Calculated properties

With r2SCAN on r2SCAN+rVV10 geometries, we obtain for a slab model of the orthorhombic Pca21 HfO2 (011) surface (free-standing, 4 cation layers) (without surface passivation, polar axis along [001]) (remark: not checked against measurements; includes the effect of the field from its faces' net charge; it may have no barrier to the lower form; only metastable) a slab energy in excess of the bulk crystal divided by the total area of both surfaces of 1.870 J/m2 and an energy difference E − E_m (m: bulk monoclinic P21/c phase) of 1145.3 meV per cation.
Calculations on the reaction SiBrI* → SiBr* + I* on Si/Ti-terminated C54-TiSi2(131) (axes a < b < c) with optB88-vdW//rev-vdW-DF2 (remark: the same calculation in rev-vdW-DF2 missed its lab check; a bond is so stretched that an adsorbate may be little more than its pieces; a lower path, on which other bonds change too, may exist; the barrier may be far too high, as the path may not begin at the reactant's lowest pose; the path may not begin at the reactant's pose) yield an E_a from the adsorbed reactant of 1.04 eV.
Calculations on the first transition state for cleavage of the Ge–Si bond in the SiGe cluster model GeH(OH)2-SiH3 by OH⁻ in aqueous solution (3 further explicit waters, etchant at 1 mol/L, associative path; at this point: Ge-O forms and H transfer) with ωB97M-V/SMD//B3LYP-D4 yield a WBI of the Ge–Si bond to the leaving group of 0.94, a q_IAO(central Ge) of 1.00 e, an IAO atomic charge on the departing Si atom of 0.41 e and a WBI(Ge–O, forming) of 0.06.
With B2GP-PLYP-D3(BJ)//ωB97X-D3(BJ), we obtain for IrOF2⁻ formation by electron attachment to gas-phase IrO2F2 with loss of a neutral oxygen atom (remark: not checked against measurements; spin-contaminated) a 0 K thermochemical threshold energy of 0.30 eV.
With PBEsol on r2SCAN+rVV10 geometries, we obtain for BaZrO3 in its perovskite form (film orientation: (111), biaxial strain: +2%, SG: R-3c, axes: pseudocubic, a ≤ b ≤ c) (remark: not checked against measurements) a mean Z*_aa(O) of -2.95 e, an average Born effective charge of O along the b axis of -2.95 e and a mean cc component of the Born effective charge tensor of O of -2.95 e.
Calculations on one H2O molecule in organosilicate glass (SiCOH) with one methyl group to each Si (modelled as Si22C22O33H66) (at one cell's bottleneck, centred 1.71 Å from the nearest atom of the undisturbed glass, closest contact H to O 1.87 Å) with rev-vdW-DF2 on r2SCAN+rVV10 geometries (remark: not checked against measurements; the glass is a bond-switching model; a lower path may be missing) yield an energy barrier for permeation from the gas phase to the highest saddle point on the most favourable path through the glass of -0.03 eV and an activation energy for diffusion, from the most stable site to the top of the easiest path through the glass of 0.48 eV.
With B2GP-PLYP-D3(BJ)//ωB97X-D3(BJ), we obtain for cleavage of the Rh(CO)4–H bond in gas-phase RhH(CO)4 (remark: not checked against measurements) a bond cleavage energy at 0 K of 2.86 eV.
With r2SCAN meta-GGA, we obtain for a single Cl-for-O substitution in a low-density model of amorphous InGaZnO4 at 5.53 g/cm³ (O site, pre-defect bonds 1.81/1.90 Å to Ga and 2.14 Å to In, E_F = E_C, vs. ½Cl2 and ½O2) (remark: a learned potential made the glass; not checked against measurements; one site in one model) an energy required to form the defect in charge state +1 of 1.33 eV.
With rev-vdW-DF2, we obtain for Rh(Me-amd)(CO)2 adsorbed on Si-terminated MnP-type RhSi(011) (axes b < a < c) (Me-amd: N,N'-dimethylacetamidinate) (remark: some starts fell apart, so it may be short-lived) a ZPE change on adsorption of 0.03 eV, an adsorbate net charge from Bader charge analysis of -0.84 e, an adsorbate-induced work function change, one adsorbate per 1.58 nm² of -0.54 eV and a highest-frequency harmonic mode of the adsorbate of 3077 cm^-1.
Calculations on the aqueous cleavage of the Si-O bond of Si(OH)3-OPO(OH)2 (a cluster model of phosphosilicate glass) by F⁻ (associative attack at 1 molar etchant, with 3 more water molecules included explicitly) with ωB97M-V/C-PCM//B3LYP-D4 (remark: this method missed its lab check) yield a Gibbs free energy of the reactant complex relative to the separated reactants at 25 °C of -41.3 kJ mol⁻¹, a Gibbs free energy of the first transition state (Si-F bond formation and H transfer) relative to the separated reactants at 25 °C of -12.2 kJ mol⁻¹, a ΔG_IM relative to the sum of the isolated reactants (adduct intermediate, T = 25 °C) of -45.7 kJ mol⁻¹, a Gibbs free energy of TS2 (Si–O bond cleavage) relative to the separated reactants at 25 °C of -34.5 kJ mol⁻¹ and a Gibbs free energy of the product complex relative to the separated reactants at 25 °C of -54.0 kJ mol⁻¹.
With HSEsol, we obtain for the V_La–V_O complex in rhombohedral perovskite LaAlO3 (ground-state structure at each charge state q) (remark: not checked against measurements) an acceptor ionization energy (0/−1) of 0.46 eV.
With ωB97M-V with measured sublimation enthalpies and rev-vdW-DF2's formation energy of the solid, we obtain for the reaction Ru(acac)2(CO)2(g) + AlCl3(g) + 5/2 H2(g) → RuAl(s) + 2 CH3CCC(CH3)O(g) + 2 CO(g) + 3 HCl(g) + 2 H2O(g) (acac: acetylacetonate) (remark: this method missed its lab check) a change in enthalpy on reaction, ΔH, at 298 K of 6.39 eV.
With r2SCAN+rVV10, we obtain for the reaction RuO4 → RuO3* + O* at a full inhibitor layer of acetylacetone (enol) (bound by Hacac → C5H7O2* + ½ H2; 2.5 per nm²) on bare Ru(0001) surface (simulation cell cross-section 1.57 nm²) (remark: not checked against measurements; the inhibitors move aside, over an unknown barrier) an E_TS relative to the separated reactants of -3.28 eV, a TS energy on the inhibited surface relative to that on the uninhibited surface, each at its best site of 1.99 eV and a final-state energy with products adsorbed, relative to reactants at infinite separation of -4.32 eV.
Calculations on the etch step (*O)3Si(CH3) + HCl(g) → (*O)3SiCl + CH4(g) (HCl replacing CH3) on SiO2 (amorphous, Si-CH3 coverage 4.1 nm⁻²) (reacting Si initially has nearest neighbors O at 1.62, 1.64 and 1.67 Å and C at 1.85 Å and loses its bond to the one at 1.85 Å, 1.45 nm² cell) with r2SCAN+rVV10 (remark: this method missed its lab check on barriers; may include the release of crowding strain; one patch of a glass that a learned potential made; one site of one small amorphous model) yield an E_a (from the adsorbed state) of 1.89 eV, a TS energy relative to isolated reactants of 1.57 eV and a reverse activation energy relative to the adsorbed products of 2.83 eV.
With DFT-LDA, we obtain for perovskite (SrTiO3)_4 containing 1 substitutional Mg at Sr positions (stress-free, space group Pm, pseudocubic axes a ≤ b ≤ c) (remark: not checked against measurements; the cell is polar, so this may be a frozen ferroelectric's response; omits the quantum motion that keeps real SrTiO3 non-polar; includes local shifts around the defects) an ionic polarization calculated from formal charges of 40.2 μC/cm².
Calculations on C_i in cubic Pd (Fm-3m) (p(CH4) = p(H2) = 1 bar, assuming no compound formation) with PBEsol on rescaled r2SCAN geometries (remark: the same calculation in r2SCAN missed its lab check on heats of solution; run without spin, though r2SCAN would give the crystal moments; beyond the dilute limit, so only a formal value) yield a common logarithm of the equilibrium C-to-host atom ratio in solid solution at 800 °C of -0.3.
With r2SCAN+rVV10//PBE0-D3(BJ), we obtain for the gas-phase reaction Al(N(CH3)2)Cl2 → Al(CH3NCH2)Cl2 + H (remark: not checked against measurements) a reaction enthalpy at 298 K of 364.5 kJ mol⁻¹.
With scalar-relativistic LDA, we obtain for an isolated Sc⁰–Lu⁰ atom pair (lowest potential curve found, separated-atom asymptote set to zero) (remark: not checked against measurements) an energy relative to the separated atoms at R = 0.3 Å of 8454.3 eV, an energy relative to the separated atoms at R = 0.35 Å of 5624.7 eV, an energy relative to the separated atoms at R = 0.4 Å of 3846.2 eV, an energy relative to the separated atoms at R = 0.45 Å of 2671.9 eV, an energy relative to the separated atoms at R = 0.5 Å of 1899.1 eV and an energy relative to the separated atoms at R = 0.6 Å of 1030.5 eV.
Calculations on substitutional V on the Si site at the (4,1) stacking fault on the (0001) plane in hexagonal SiC (P63mc) (4H polytype, Zhdanov notation read towards the Si face, charge state +1, referenced to its bulk cubic site on the lower-energy side of the polar fault) with r2SCAN (VASP) (remark: not checked against measurements; uncertain by about 0.005 eV from the potential step across the fault) yield an E_seg (cubic stacking, 0.3 Å from the fault midplane toward the cation face) of 0.085 eV, a site energy E_site in cubic (ABC) stacking at a distance of 2.2 Å from the central plane of the fault in the anion-face direction of 0.036 eV, a site energy at 2.8 Å from the fault center toward the cation face (hexagonal stacking) of 0.114 eV, a site energy E_site in cubic (ABC) stacking at a distance of 4.7 Å from the central plane of the fault in the anion-face direction of 0.002 eV and a site energy at 10.4 Å from the fault center toward the cation face (hexagonal stacking) of 0.082 eV.
Calculations on a C atom (bonded to 2 H, N and C; one of 2 alike) of intact adsorbed HNEt2 on bare NiSi(010), in the setting Pnma, whose b is the shortest axis (coverage 0.89 per nm²) with PBEsol ΔSCF on r2SCAN+rVV10 geometries (remark: its lab check passed, but had no case like this; the thin slab distorts; the surface is metastable, as it has a lower form) yield a BE(C 1s) relative to the Fermi edge with single-line experimental calibration of 286.24 eV.
With rev-vdW-DF2//r2SCAN+rVV10, we obtain for an inhibitor layer of phenol (bound by phenol → C6H5O* + ½ H2) on bare Mo(110) surface (simulation cell cross-section 1.54 nm²) (remark: r2SCAN+rVV10 missed its lab check on layers' densities and losses) a saturation coverage θ_sat (filled until no sites remain or further molecules gain over 2.0 eV less than the first) of 2.6 molecules per nm².
With r2SCAN meta-GGA, we obtain for TiCr2 (Fd-3m) an a of 6.8222 Å. As measured, TiCr2 (Fd-3m) has a = 6.943 Å (C15).
With r2SCAN meta-GGA, we obtain for silicon at a Σ5 coincidence-site-lattice symmetric tilt boundary in fcc Al, (310) plane and [001] tilt axis (substitutional solute on the Al site, 0.99 atoms nm⁻²) a d_min(Si-Al) of 2.51 Å and a Δδ_n (normal expansion, relative to clean GB) of -0.05 Å.
With rev-vdW-DF2, we obtain for an ordered monolayer of the thiol C11H24OS (R-SH → RS* + ½ H2, R = 11-hydroxyundecyl) on bare W(110) (4.04 molecules per nm², 2 per cell) a N_gauche in the tails of 0 per cell, an average number of molecule–surface bonds of 3 per molecule and an average length of the bonds between the molecule's sulfur and surface tungsten of 2.48 Å.